DFT results

According to PBE0-D3(BJ)//ωB97X-D3(BJ), gaseous WHF2⁻ (triplet, anion of: difluorohydridotungsten) (remark: a ground state's spin is unsure) has an Eel(quintet) − Eel(triplet) of 0.01 eV.
At the optB88-vdW//rev-vdW-DF2 level, CHC adsorbed on the Co/Si termination of CoSi2(110) (remark: the same calculation in rev-vdW-DF2 missed its lab check) shows a formation energy referenced to gas-phase CH4 and H2 of 3.13 eV.
At the DD-PBE0 on HSE06 geometries level, the Ti-vacancy pair (Ti_Si–Vac_C) in 4H-SiC (4H polytype, charge -1, spin 1/2, on the hexagonal site of C and the quasi-cubic site of Si, about Cs symmetry, nucleus: C with 4 Si at 1.88 to 1.90 Å, 6.33 Å from the atom with the most spin, mean of 2 alike) shows a ¹³C Fermi contact term a of 6.51 MHz, a dipolar ¹³C hyperfine coupling constant T (A∥ = a_iso + 2T) of 0.87 MHz and a N↑ − N↓ in the atom's Voronoi cell of 0.009 electrons.
At the LAK on r2SCAN geometries level, an O atom (bonded to 4 In; 2.90 Å from the defect) at an O vacancy holding two H (charge +2; as one H on metal and a hydroxyl; the missing O was bonded to 3 In and 1 Zn; nearest metals Zn at 1.9 Å, In at 2.1 Å, In at 2.2 Å, In at 2.4 Å and In at 3.6 Å) in amorphous In-Ga-Zn oxide (In:Ga:Zn = 4:1:1) (remark: such values missed their lab check; a learned potential made the glass) shows an oxygen-17 quadrupolar coupling C_Q of 1.34 MHz.
According to HSE06 hybrid DFT, the O-site N dopant in amorphous InGaZnO (In/Ga/Zn = 3/1/2) (at an O site originally bonded to In at 2.07 Å, In at 2.13 Å, In at 2.15 Å) (remark: a learned potential made the glass; not checked against measurements, and a related check on crystals missed; one site in one model) has an energy change on filling the oxygen vacancy from ½N2 (charge 0 before and -1 after, Fermi level at the conduction band edge, negative if favourable) of 1.53 eV and an energy change on filling the oxygen vacancy from ½N2 (charge +2 before and -1 after, Fermi level at the conduction band edge, negative if favourable) of 2.56 eV.
At the r2SCAN meta-GGA level, an interstitial O2 molecule in a-InZnO with In:Zn = 1:1 (Fermi level at the conduction band minimum, against O2 gas) (remark: a learned potential made the glass; not checked against measurements, and a related check on crystals missed; without dispersion) shows a SD of E_f over sites next to voids (q = 0) of 0.57 eV, a SD of E_f over sites next to voids (q = -1) of 0.26 eV and a SD of E_f over sites next to voids (q = -2) of 0.25 eV.
At the PBE0-D3(BJ)//ωB97X-D3(BJ) level, the pre-reactive complex for gas-phase ligand exchange between TaBr5 and AlH(CH3)2 to form TaHBr4 and Al(CH3)2Br (singlet) (remark: not checked against measurements) shows a H_rel (298 K, separated reactants as zero) of -73.6 kJ mol⁻¹.
At the r2SCAN meta-GGA level, an In atom (with a share of the trapped electrons; neighbours O at 2.09, 2.19 and 2.22 Å; nearest metal Zn at 2.75 Å; 2.31 Å from the defect) at interstitial H (charge -1; as a hydroxyl; nearest metals In at 2.3 Å, Zn at 2.4 Å, Zn at 2.5 Å, Zn at 2.5 Å and Zn at 2.6 Å) in amorphous In-Zn oxide (In:Zn = 1:5) (remark: such values missed their lab check, which had only other elements; a learned potential made the glass; metals trap two of the electrons, and in HSE06 such forms are almost never as stable as charge +1) shows a ¹¹⁵In quadrupolar coupling constant C_Q of -304 MHz and a ηQ of 0.21.
At the a collision-limit estimate on ωB97M-V//PBE0-D3(BJ) level, the gas-phase reaction Ge(NMe2)(OH)3 → Ge(OH)3 + NMe2 (remark: not checked against measurements) shows a log10 of the upper limit to the high-pressure-limit rate constant (s⁻¹) at 200 °C of -14.7, a log10 of the upper limit to the high-pressure-limit rate constant (s⁻¹) at 300 °C of -8.7 and a log10 of the upper limit to the high-pressure-limit rate constant (s⁻¹) at 400 °C of -4.5.
At the ωB97M-V/SMD//B3LYP-D4 level, the aqueous cleavage of the Ge-Ge bond of Ge(GeH3)(OH)2-GeH3 (a cluster model of germanium) by HF with HCl (3 further explicit waters, etchant at 1 mol/L, its parts already together, associative path) (remark: this method missed its lab check; ωB97M-V's barriers for Ge and SiGe are far above those from measured etch rates) shows a Δ‡G at 25 °C (greatest increase from the reactants or any preceding local minimum) of 139.4 kJ mol⁻¹ and a common logarithm of the transition-state theory (TST) rate per bond per second with 1 molar pre-associated etchant at 25 °C of -11.6.
According to r2SCAN+rVV10//rev-vdW-DF2, CH3CCHC_ads on ruthenium (10-11) (remark: the same calculation in rev-vdW-DF2 missed its lab check) has a formation energy referenced to gas-phase CH4 and H2 of 2.85 eV.
At the r2SCAN meta-GGA level, a Zn atom (bonded to 4 O; 2.60 Å from the defect) at interstitial H (charge +1; as a hydroxyl; nearest metals Zn at 2.4 Å, Zn at 2.6 Å, Zn at 2.6 Å, Zn at 3.0 Å and Ga at 3.0 Å) in non-crystalline Ga-Zn oxide of metal composition Ga:Zn = 1:5 (remark: not checked against measurements; a learned potential made the glass; without the cell's charged background, about 0.2 eV higher per unit of positive charge; with the core hole its sign may differ) shows an initial-state chemical shift of the Zn 1s binding energy from its mean in the defect-free film of 0.14 eV and a ΔEB(Zn 1s, initial state) with respect to the same site in the defect-free cell of 0.53 eV.